We ran HSE06 on r2SCAN geometries on a Zn atom (bonded to 5 O; to 4 O without the defect; 3.78 Å from the defect) at interstitial H (charge -1; as a hydroxyl; nearest metals Zn at 2.3 Å, Zn at 2.6 Å, In at 2.7 Å, In at 2.9 Å and In at 2.9 Å) in amorphous In-Ga-Zn oxide (In:Ga:Zn = 5:1:6) (remark: such values missed their lab check; a learned potential made the glass; it may ionize in a larger cell; metals trap two of the electrons, and in HSE06 such forms are almost never as stable as charge +1; includes a lasting rearrangement of the glass; the sign means little, as η is near 1) and found that its ⁶⁷Zn NMR quadrupolar coupling parameter C_Q is 18.8 MHz.